Simulation summary

Crystal & Space group & Case & Method & Remark & Result \\
\hline
wurtzite ZnO & P63mc & N on O's site next to a vacancy of Zn, net spin 2 μB at charge -1 and 1 μB at charge -2 & DD-r2SCAN + one-dimensional multiphonon theory with HSE06 coupling & one charge is never the lowest (negative U); from an extrapolated curve; other routes probably dominate; depends on where the coupling is taken; such values missed their lab check badly, and real capture can be far faster & hole trapping cross-section at 300 K, direct multiphonon mechanism, trap charge -2 before capture 3.8e-20 cm² \\
pristine AlN (10-10) facet & - & C atom (in C2H6N; bonded to 3 H and N; C-N 1.46 Å) of reacted Sn(NMe2)4 (split into C4H12N2Sn (on Al and N), C2H6N (on Al and N) and C2H6N (on Al)), adsorption density 0.59 nm⁻² & r2SCAN on r2SCAN+rVV10 geometries & other products may be lower & ground-state QTAIM charge of C 0.39 e; QTAIM charge of C in the presence of the core hole, including the hole's charge -0.76 e; extra electrons in the adsorbate's Bader volumes with the core hole relative to the ground state (overestimate of charge transfer) 0.14 \\
β-gallium(III) oxide & - & O-site vacancy neighboring Ga-site Ca, Ga site with 4 O neighbours at a mean 1.84 Å and O site with 3 Ga neighbours at a mean 1.91 Å, magnetic moment 2 μ_B at q = +3 and 1 μ_B at q = +2 & HSE06 & - & (2+/3+) thermodynamic transition level above the valence band edge 0.31 eV; (2+/3+) thermodynamic transition level below the conduction band edge 3.90 eV \\
bixbyite indium(III) oxide & Ia-3 & In-site Os, charge +2, spin 3/2, on the In site with 6 O at a mean 2.18 Å, about S6 symmetry, nucleus: O with 4 In at 2.16 to 2.21 Å, 4.49 Å from the atom with the most spin, mean of 6 alike & r2SCAN on HSE06 geometries & - & e²qQ/h for ¹⁷O 0.94 MHz; net unpaired spin inside the atomic Voronoi polyhedron 0.004 electrons \\
fluorinated monoclinic HfO2(001), with 7.6 bridging F per nm² & - & Zn atom (bonded to 2 C, and to O of the surface) of intact adsorbed ZnEt2, coverage 0.95 per nm² & r2SCAN on r2SCAN+rVV10 geometries & one of several forms of this termination; the surface is metastable, as it has a lower form & ground-state QTAIM charge of Zn 0.92 e; QTAIM charge of Zn in the presence of the core hole, including the hole's charge 1.48 e; extra electrons in the adsorbate's Bader volumes with the core hole relative to the ground state (overestimate of charge transfer) 0.16 \\
a single Zn adatom on Ge(100)-(2×1), with one H on each dimer atom & - & - & r2SCAN+rVV10 & this method missed its lab check on barriers & lowest-barrier direction's hop activation energy 0.192 eV; second-lowest directional hopping barrier for surface diffusion 0.209 eV \\
TiC (titanium carbide) & Fm-3m & interstitial F diffusion, stable configuration: substitutional F plus the C it ejects, evaluated at the highest-energy saddle for three-dimensional diffusion, 1 C and 3 Ti around F, host C shifted out of lattice positions & r2SCAN & - & nearest F–C separation 1.72 Å; nearest F–Ti separation 2.01 Å; off-center displacement of F from the vacancy at the nearest ideal C site 0.84 Å \\
amorphous In-Ga-Zn oxide (In:Ga:Zn = 10:1:1) & - & O atom (bonded to 3 In and 1 Zn; 2.86 Å from the defect) at an O vacancy with one H 2.5 Å away (charge -1; as H on metal; the missing O was bonded to 2 In and 1 Ga; the metals nearest to the vacant site are In at 1.4 Å, Ga at 1.6 Å, In at 2.2 Å, In at 3.2 Å and In at 3.5 Å) & r2SCAN & such values missed their lab check; a learned potential made the glass; metals trap two of the electrons, and in HSE06 such forms are almost never as stable as charge +1 & ¹⁷O quadrupole coupling constant (C_Q) -1.74 MHz; asymmetry parameter of the nuclear quadrupole interaction 0.31 \\
intermediate of the gas-phase ligand exchange Ni(CH2CHCH2)Cp + Al(C2H5)3 → Ni(C2H5)Cp + Al(CH2CHCH2)(C2H5)2 & - & singlet state, old and new bonds both present & r2SCAN-D4//ωB97X-D3(BJ) & not checked against measurements & ΔH(298 K) relative to separated reactants -18.3 kJ mol⁻¹ \\
Cl substituting for Cu at the coincidence interface of Al-terminated θ-CuAl2(001) with TiN(001) & - & one solute atom per 0.72 nm², matched at 1:4 surface cells, rotated by 0°, TiN strained by 0.3% and 0.3% & RPBE & not checked against measurements; an idealized interface, with no sites tried inside the TiN; the solute relaxes over 1 Å off that site & segregation energy from its most stable form, off the lattice sites beside an empty Cu site, in bulk CuAl2 (negative if bound) (most stable site) -1.03 eV \\
β-Si3N4(0001) covered with NH2 (6.0 nm⁻²) and NH (6.0 nm⁻²) & - & band of the rock of NH2 bonded to Si (3 modes per cell) at the reacting site before the step N-H* + RuCp2 → N-Ru(C5H5)* + CpH, cell area 1.5 nm² & rev-vdW-DF2 & such values missed their lab check in r2SCAN+rVV10 & harmonic vibrational frequency (intensity-weighted average) 862 cm⁻¹ \\
ZnTe (zinc telluride) & F-43m & Zn-site In, N_defect = 1e20 cm^-3, charge state +1, free-carrier scattering omitted & r2SCAN + T-matrix and Boltzmann transport & this method missed its lab check on dopants that give free carriers; the defect's scattering is probably a little low; the change in the bonds probably reaches beyond the atoms calculated & κ_L at 200 K 24.1 W/mK; κ_L at 400 K 11.6 W/mK; κ_L at 600 K 7.20 W/mK \\
shorted MIM capacitor with a wurtzite Al0.86B0.14N(0001) dielectric and Rh(111) electrodes & - & 8 cation layers, ordered zigzag chains of the minority cation, mismatch taken up by straining the fcc Rh, abrupt interfaces, no domain walls & r2SCAN+rVV10 & not checked against measurements & minimum principal strain of the electrode matched to the film (tensile positive) -0.5 %; maximum principal strain of the electrode matched to the film (tensile positive) -0.2 % \\
the reactant complex of the gas-phase insertion Ta(CH3)3Cl2 + GeH2 → Ta(GeH2Cl)(CH3)3Cl & - & singlet & PW6B95-D3(BJ)//ωB97X-D3(BJ) & not checked against measurements & ΔH(298 K) relative to separated reactants -119.7 kJ mol⁻¹ \\
isolated Sn adatom at the B-type step (triangular microfacet) on Rh(111) & - & - & transition-state theory on PBEsol & the same calculation in r2SCAN+rVV10 missed its lab check on barriers & single-path rate of terrace migration by hopping at 25 °C 9.3e+09 s⁻¹; single-path rate of terrace migration by hopping at 100 °C 2.6e+10 s⁻¹ \\
gas-phase reaction Ni(dmap)2 + CH3 → Ni(CH3N(CH2)CH2CH(CH3)O)(dmap) + CH4 & - & dmap: 1-dimethylamino-2-propoxide & ωB97X-D3(BJ) & - & new C–H bond length in the second product 1.10 Å; Mayer bond order (MBO) of the newly formed C–H bond in the second product 1.00; Hirshfeld atomic charge of C in the second reaction product -0.17 e \\